{"compound": "the transition state of the gas-phase ligand exchange NbI5 + BCl3 → NbClI4 + BCl2I", "system": "singlet path, step 2 of 2", "method": "ωB97X-D3(BJ)", "separation of the boron and iodine atoms between which the reaction forms a bond [Å]": 2.19, "Mayer bond index of the B-I bond that the reaction creates": 0.99}